Calculated properties

Calculations on SnMoO2 [C2/m] with r²SCAN yield a density of 6.99 g/cm³.